{"formula": "MnTiO3", "sg": "R3c", "case": "neutral Ti vacancy, 40-atom cell, from the pure elements", "xc": "r2SCAN", "remark": "doubtful: it includes the strain energy of another functional's geometry", "formation energy [eV]": 7.90}